Computed values

Q: What does r2SCAN give for MnAu6Zn8 (R-3, No. 148)?
A: The average Bader volume of Mn is 12.5 Å^3, the average Bader volume of Au is 22.6 Å^3 and the average Bader volume of Zn is 14.0 Å^3.

Q: What does r2SCAN+rVV10 give for IrIn6Bi2 (Amm2, No. 38)?
A: The elastic stiffness constant C44 is 20.6 GPa, the elastic stiffness constant C55 is 12.9 GPa and the elastic stiffness constant C66 is 16.6 GPa.

Task: estimate the r2SCAN result for CuFe2InSe4 (I-42m, No. 121).
Answer: ⟨μ_spin(Fe)⟩ including induced moments 3.74 Bohr magnetons

Task: estimate the r2SCAN+U shifted to the HSE06 gap result for Ba2CrZrO6 (I4/mmm, No. 139).
Answer: α at 589 nm (direct transitions only) 0.043 per μm and ideal solar cell efficiency η (thickness L = 0.5 μm, direct absorption) 10.6 %

Q: What does r2SCAN+rVV10 give for C7H3Cl2N (C2/m, No. 12)?
A: The bulk elastic modulus is 12 GPa.

Task: estimate the r2SCAN result for VCoRhZn (P4mm).
Answer: V 3d PDOS at E_F (states/eV/V atom) 0.99, Co 3d PDOS at E_F (states/eV/Co atom) 0.43, Rh 4d PDOS at E_F (states/eV/Rh atom) 0.56 and Zn 3d PDOS at E_F (states/eV/Zn atom) 0.013

Q: What does r2SCAN+rVV10 give for Y2BiSb (R-3m, No. 166)?
A: The total DOS at the Fermi energy calculated with SOC is 0.14 per eV per atom.

Task: estimate the r2SCAN result for KSeF6 (R-3m).
Answer: m_e* (∥ ab) 7.6 m_e and effective mass of electrons along the crystallographic c axis 6.6 m_e

Q: What does r2SCAN give for MgNiIn (Fddd)?
A: The interband contribution to ε_2 at 3 eV is 20 and the interband contribution to ε_2 at 5 eV is 5.0.

Q: What does r2SCAN give for CsBi(SeO4)2 (R-3, No. 148)?
A: The calculated lowest direct bandgap is 3.94 eV and the calculated band gap in the presence of spin-orbit coupling is 3.42 eV.

Q: What does r2SCAN give for Au4ZnBi (P4/mmm, No. 123)?
A: The unsigned quadrupole coupling constant (QCC) of Bi is 199 MHz and the frequency of the uppermost Bi NQR line is 33.2 MHz.

Q: What does r2SCAN give for Sr2InIrO6 (Fm-3m, No. 225)?
A: The volume magnetization μ_0M is 0.18 T and the degree of spin polarisation at the Fermi energy is -100 %.

Q: What does r2SCAN give for YPd2Ga2 (I4/mmm, No. 139)?
A: The elastic stiffness constant C11 is 112 GPa, the elastic stiffness constant C12 is 100 GPa, the elastic stiffness constant C13 is 109 GPa, the elastic stiffness constant C33 is 157 GPa, the elastic stiffness constant C44 is 44.9 GPa and the elastic stiffness constant C66 is 25.3 GPa.

Task: estimate the r2SCAN result for SrAl2(PO4)2F2 (P212121, No. 19).
Answer: energy separation between the two highest valence bands 0.00 eV

Q: What does r2SCAN give for Sc3AsSe2 (Immm, No. 71)?
A: The interband contribution to ε_2 at 0.5 eV is 11, the interband contribution to ε_2 at 0.75 eV is 12, the interband contribution to ε_2 at 1 eV is 3.9, the interband contribution to ε_2 at 1.25 eV is 2.7, the interband contribution to ε_2 at 1.5 eV is 2.5 and the interband contribution to ε_2 at 2 eV is 2.7.

Q: What does r2SCAN give for LaScGa2Al2 (P-3m1)?
A: The bare plasma frequency ω_pl is 3.66 eV, the v_F,rms is 4.42 ×10⁵ m/s, the bulk resistivity × electron mean free path is 17.3 ×10⁻¹⁶ Ω m², the lowest free-carrier plasma energy is 3.53 eV, the largest principal plasma frequency is 3.72 eV and the product of resistivity and electron mean free path along the most favourable axis is 17.1 ×10⁻¹⁶ Ω m².

Task: estimate the r2SCAN+rVV10 result for Pb(NH3)2Br2 (C2/m, No. 12).
Answer: minimum nitrogen–hydrogen bond distance d_min 1.02 Å, minimum hydrogen–bromine bond distance d_min 2.60 Å and minimum lead–nitrogen bond distance d_min 2.65 Å

Q: What does r2SCAN give for CeFeH5 (Immm, No. 71)?
A: The unscreened plasma energy of the conduction electrons is 2.28 eV, the minimum unscreened plasma energy over polarizations is 0.25 eV, the lowest plasmon energy is 13.15 eV, the onset of interband transitions is 0.66 eV, the solar absorptance of an opaque sample is 68 % and the T_lum (film thickness 10 nm) is 55 %.

Q: What does r2SCAN give for MnPuO4(OH)2 (Cm, No. 8)?
A: The electron effective mass is 1.40 m_e.

Q: What does r2SCAN give for SrAuZn2Ga (Imm2, No. 44)?
A: The average Sr Bader charge is 1.42 e, the average Au Bader charge is -1.02 e, the average Zn Bader charge is -0.12 e and the average Ga Bader charge is -0.16 e.

Task: estimate the HSE06 result for K3La2PaS6 (C2/m, No. 12).
Answer: calculated band gap 0.00 eV

Q: What does r2SCAN give for ordered SrZn2In0.5Ga1.5 (P-4m2, No. 115)?
A: The spectral reflectance R(λ) at 450 nm is 52 %, the spectral reflectance R(λ) at 550 nm is 55 %, the spectral reflectance R(λ) at 633 nm is 50 % and the spectral reflectance R(λ) at 650 nm is 52 %.

Task: estimate the r2SCAN+rVV10 result for CF4 (C2/c, No. 15).
Answer: average Bader volume of C 1.7 Å^3 and average Bader volume of F 14.5 Å^3

Task: estimate the r2SCAN result for the 119Sn Mössbauer spectrum of Sr2Cu4InSn3 (P-4m2, No. 115).
Answer: mean isomer shift δ with respect to CaSnO3 or SnO2 1.87 mm/s

Q: What does r2SCAN give for K3Sm(PO4)2 (P21/m)?
A: The m_h at 3° to [100] is 7.5 m_e, the hole eff. mass (b direction) is 10 m_e and the hole effective mass at 3° from the c* axis is 22 m_e.

Task: estimate the r2SCAN result for Mg8Rh2Zn (C2/m, No. 12).
Answer: interband contribution to ε_2 at 3 eV 11 and interband contribution to ε_2 at 5 eV 3.7

Task: estimate the HSE06 result for Li2Tl2PuS4 (C2/m, No. 12).
Answer: calculated band gap 1.21 eV

Task: estimate the r2SCAN+rVV10 result for Rb3Ac3UTe8 (R-3m).
Answer: average Bader volume of Rb 30.6 Å^3, average Bader volume of Ac 27.9 Å^3, average Bader volume of U 23.4 Å^3 and average Bader volume of Te 54.7 Å^3

Task: estimate the r2SCAN+rVV10 result for Sr2PuS4 (Pbam, No. 55).
Answer: calculated lowest direct bandgap 0.82 eV and calculated band gap in the presence of spin-orbit coupling 0.58 eV

Task: estimate the r2SCAN result for LaMgRh (Pnma, No. 62).
Answer: interband ε_2 averaged over 800–2500 nm 37

Task: estimate the r2SCAN+rVV10 result for Sn3SeS2 (Immm, No. 71).
Answer: average Sn Bader charge 1.00 e, average Se Bader charge -0.92 e and average S Bader charge -1.05 e

Task: estimate the r2SCAN result for Sc4Ni3Ga16 (P4/mmm, No. 123).
Answer: minimum nickel–gallium bond distance d_min 2.34 Å, nearest-neighbour spacing d(Ga–Ga) 2.58 Å and minimum scandium–gallium bond distance d_min 2.87 Å